Computed values

r2SCAN-D4/SMD//B3LYP-D4 predicts that aqueous-phase scission of the aluminum–oxygen bond in AlCl2(H2O)-OAl(OH)2(H2O) (a molecular model for Al2O3) by the HF2⁻ ion (explicit solvation by 3 further H2O, 1 mol dm⁻³ etchant, mechanism in which the metal first coordinates the new ligand) (remark: this method missed its lab check; the change with temperature is unreliable; the metal has fewer neighbors than in many solids, so may react far more easily than its film; the metal may hold too few waters; ωB97M-V's barriers on metals are below measured ones; forms with a further bridge, which can be much lower, were left out) has a log₁₀(k$_{TST}$/s⁻¹) per bond (80 °C, [etchant] = 1 M) of 8.3. optB88-vdW//rev-vdW-DF2 predicts that the splitting of adsorbed CH$_{3}$I into adsorbed CH$_{3}$ and one iodine adatom on the silicon-terminated (210) face of HfSi (axis lengths b < c < a) (remark: the same calculation in rev-vdW-DF2 missed its lab check) has an E$_{a}$ from the adsorbed reactant of 0.58 eV and a transition-state energy relative to the gas-phase reactant of -0.45 eV. HSE06 on r2SCAN geometries gives an O atom (bonded to 1 In, 1 Ga and 1 Zn; 3.44 Å from the defect) at an O vacancy (charge +2; the missing O was bonded to 1 In, 1 Ga and 2 Zn; nearest metals Zn at 1.5 Å, Ga at 2.3 Å, In at 2.4 Å, Ga at 3.2 Å and Zn at 3.3 Å) in InGaZnO$_{4}$ (amorphous, low density, 5.53 g/cm³) (remark: such values missed their lab check; a learned potential made the glass) a C_Q (e²qQ/h) of ¹⁷O of 5.88 MHz. ωB97M-V/SMD//B3LYP-D4 gives the reaction in water of the OH⁻ anion with the silicon nitride model compound SiF$_{3}$-NHSiH$_{3}$ to break the Si–N bond (4 added explicit waters, c(etchant) = 1 mol/L, associative path instead of the lowest path located) (remark: this method missed its lab check; ωB97M-V's Si-N barriers are far below those from measured etch rates) a largest free energy barrier at 25 °C measured from the reactants or any preceding minimum of 59.9 kJ/mol. DFT-r2SCAN predicts that Si (Fd-3m) with Zn on 3.12% of the Si sites (1.5×10²¹ cm⁻³) (periodic array of neutral dopants, at the undoped r2SCAN lattice, no spin-orbit coupling) (remark: not checked against measurements) has a shift caused by doping in the lowest of the levels split from the top of the valence band of -0.700 eV, a lowest-sublevel spectral weight of the split valence band edge E$_{v}$ of 20 %, a change in energy with doping of the next-to-lowest level arising from valence band edge splitting of 0.453 eV and a spectral weight of the second-lowest sublevel of the split valence band edge of 77 %. HSE06 on r2SCAN geometries predicts that an H atom (neighbours In at 1.99 Å (which has 4 O), In at 2.11 Å (5 O), In at 2.31 Å (5 O); nearest O at 2.57 and 2.57 Å) at an O vacancy holding one H (charge +1; as H on metal; the missing O was bonded to 4 In; nearest metals In at 2.1 Å, In at 2.1 Å, In at 2.4 Å, In at 2.5 Å and Ga at 3.4 Å) in amorphous In-Ga oxide (In:Ga = 2:1) (remark: such values missed their lab check, which had only other elements; a learned potential made the glass) has a ²H QCC (C_Q) of 0.041 MHz and an asymmetry parameter of the nuclear quadrupole interaction of 0.36. rev-vdW-DF2 predicts that the band of the bend of OH bonded to two Hf (the 3rd highest in wavenumber of 6 such; 3 modes per cell) on amorphous HfO2 with 6.7 OH per nm² (1.2 nm² cell) (remark: not checked against measurements; one small patch, and a learned potential made the glass) has an IR intensity per cell from the dynamic dipole normal to the surface of 48 km/mol. RPBE on r2SCAN geometries predicts that vacancy-mediated migration of iridium in hexagonal VN (P$\bar{6}$m2) (occupying the V lattice site, associated with a missing V atom) (remark: the same calculation in r2SCAN missed its lab check) has an extrinsic diffusion activation energy (fixed vacancy concentration) of 2.09 eV. DD-r2SCAN gives Al$_\text{Si}$-As$_\text{Si}$ in quartz (SiO$_{2}$) (P3$_{2}$21) (global-minimum configuration found for each charge state) (remark: the pair may not be bound; not checked against measurements) a ΔV$_{rel}$ (q = -2, E$_{F}$ = E$_{V}$) of 26.5 Å^3, a trace of the relaxation volume tensor for q = -2, E$_{F}$ at the CBM of -14.9 Å^3, a slope of defect formation energy vs. (001) biaxial tensile strain, charge state -2, Fermi level at VBM of -77 meV/%, a strain derivative of the defect formation energy for uniaxial stress along [100] (tensile strain positive), charge state -2, E$_{F}$ at the VBM, minimum over defect orientations of -56 meV/% and an upper limit over orientations of the formation energy vs. tensile strain slope, uniaxial stress along [100], charge -2, Fermi energy at the valence band edge of -11 meV/%. optB86b-vdW on r2SCAN geometries gives Rh on Pt's site in PtAl2 (Fm-3m) (remark: not checked against measurements) a dissolution energy of Rh with elemental bulk Rh and Pt as reference states of 0.71 eV. DFT (LDA) gives a perovskite (BaZrO$_{3}$)_8 cell with 1 O missing and Al occupying 2 of the Zr positions (most stable configuration found, relaxed to zero stress, Amm2, a$_{pc}$ ≤ b$_{pc}$ ≤ c$_{pc}$, single-domain at 0 K, fixed strain) (remark: the same calculation in r2SCAN+rVV10 missed its lab check) an average static dielectric constant of 38.4, a static dielectric constant ε$_{0}$ in the a direction of 33.3, a static permittivity ε$_{b}$ of 33.3 and a static ε$_{r}$ along c of 48.6. rev-vdW-DF2 gives the elementary step *SiF$_{3}$N(CH$_{3}$)$_{2}$ → *SiF$_{2}$N(CH$_{3}$)$_{2}$ + *F on the Ni/Si-terminated (010) facet of NiSi in the cell setting with b < a < c (remark: not checked against measurements) a reaction energy relative to isolated adsorbed species, without coadsorbate interactions of -1.15 eV. ωB97X-D3(BJ) predicts that the pre-reaction complex of the gas-phase protolysis AlH(CH$_{3}$)F + HF → AlHF$_{2}$ + CH$_{4}$ (multiplicity: singlet) has a H–C distance (bond formed in the reaction) of 3.47 Å and a H-C Mayer bond order (bond formed by the reaction) of 0.00. DFT-HSE06 gives an Au$_\text{i}$ center in rhombohedral YOF (remark: a lower state may be missing; spin-orbit coupling matters here, and is left out; less sure for a partly filled d or f shell; the host's gap may be too narrow; this method missed its lab check) an ε(3+/+) − E$_{v}$ of 1.44 eV and an E$_{c}$ − ε(3+/+) of 5.19 eV. r2SCAN+rVV10//rev-vdW-DF2 gives the reaction MoH2Cp2* + H* → MoHCp2* + H2* on Mo/Si-terminated tetragonal MoSi2(110) (remark: this method puts whole depositions too far uphill) a reaction energy relative to isolated adsorbed species, without coadsorbate interactions of 0.13 eV. DD-PBE0 on HSE06 geometries gives Ca$_\text{Al}$-S$_\text{N}$ in wurtzite AlN (P6$_{3}$mc) (charge +1, spin 1/2, about Cs symmetry, nucleus: Al with 4 N at 1.87 to 1.90 Å, 4.51 Å from the atom with the most spin, mean of 2 alike) (remark: the isotropic part lacks core polarization) a ²⁷Al Fermi contact coupling A$_{iso}$ of 2.03 MHz and a ²⁷Al anisotropic hyperfine constant b (A∥ = a + 2b) of 1.73 MHz. HSE06//r2SCAN+rVV10 gives initially bare Si(111)-(2×2) adatom–rest-atom surface after adsorption of 2.0 HBr per nm² (1.53 nm² slab cell) (remark: a rebuilt layer, which a real surface needn't reach; r2SCAN+rVV10 missed its lab check on level shifts) a highest occupied energy level in the top half of the slab with respect to vacuum of -5.66 eV and a vacuum-referenced CBM projected on the upper half of the slab of -4.05 eV. binary-encounter-Bethe (BEB) theory on Hartree-Fock orbitals with an ωB97M-V threshold predicts that gaseous Co(iPr-amd)2 (name: bis(N,N'-diisopropylacetamidinato)cobalt) (remark: not checked against measurements; its ionization threshold is unsure) has a ⟨σ$_{ion}$ v⟩ for Maxwellian electrons at kT_e = 2 eV of 1.3e-15 m³/s, a ⟨σ$_{ion}$ v⟩ for Maxwellian electrons at kT_e = 3 eV of 9.2e-15 m³/s, a ⟨σ$_{ion}$ v⟩ for Maxwellian electrons at kT_e = 5 eV of 6e-14 m³/s and a ⟨σ$_{ion}$ v⟩ for Maxwellian electrons at kT_e = 10 eV of 3.2e-13 m³/s. PBE0-D3(BJ)//ωB97X-D3(BJ) gives the gas-phase dissociation ZrCl$_{3}$(hfac) → ZrCl$_{3}$ + hfac (hfac: hexafluoroacetylacetonato) (remark: not checked against measurements) a dissociation energy at 0 K of 5.01 eV. DFT-r2SCAN predicts that the V_C–Br complex in cubic TaC (Fm$\bar{3}$m) (6 Ta and 12 C around the bromine atom) has a d$_{min}$(Br-Ta) of 2.54 Å, a d$_{min}$(Br-C) of 3.15 Å and a Br–vacancy distance (vacancy on the nearest ideal C site) of 0.00 Å. r2SCAN+rVV10 predicts that a C atom (bonded to 3 H and O) of intact adsorbed MeOH on bare Cu$_{2}$O (111) substrate (adsorbed at an areal density of 0.81/nm²) (remark: another termination may be more stable; the surface is metastable, as it has a lower form; includes a rearrangement of the slab) has a bond length d(C-H) of 1.09 Å, a bond length d(C-O) of 1.45 Å and a z coordinate relative to the highest non-hydrogen atom of the slab without adsorbate of 2.1 Å. r2SCAN + transition-state theory gives interstitial H in amorphous Ga-Zn oxide (Ga:Zn = 1:2) (156-atom sample no. 1) (remark: a learned potential made the glass; the activation energy is too high, to judge by measurements) a log10 of the defect diffusion coefficient in cm²/s at 100 °C, with the Fermi level at the CBM and trapping at charge -1 of -17.0, a log10 of the defect diffusion coefficient in cm²/s at 200 °C, with the Fermi level at the CBM and trapping at charge -1 of -13.7, a log10 of the defect diffusion coefficient in cm²/s at 300 °C, with the Fermi level at the CBM and trapping at charge -1 of -11.6 and a log10 of the defect diffusion coefficient in cm²/s at 400 °C, with the Fermi level at the CBM and trapping at charge -1 of -10.1. BEEF-vdW + harmonic transition-state theory on rescaled rev-vdW-DF2 geometries and vibrations predicts that H out-diffusion at the Ru(10$\bar{1}$0) surface (14.4 H atoms per nm² adsorbed (10 per cell), weakest-bound atom only, from its most stable site no deeper than 2.15 Å to the most stable adsorption site, remaining H left on the surface, over-the-barrier only) (remark: not checked against measurements; the saddle leads to a state with another adatom moved) has a decimal logarithm of the rate constant k in reciprocal seconds at 200 °C of 8.5, a decimal logarithm of the rate constant k in reciprocal seconds at 300 °C of 9.3 and a decimal logarithm of the rate constant k in reciprocal seconds at 400 °C of 9.9. optB86b-vdW predicts that an antiparallel bilayer of WS2 sliding from AbA BaB to AbA CbC stacking (bottom-up stacking notation, uppercase anions) (remark: not checked against measurements) has a maximum shear stress along the interlayer sliding path out of AbA BaB of 574 MPa.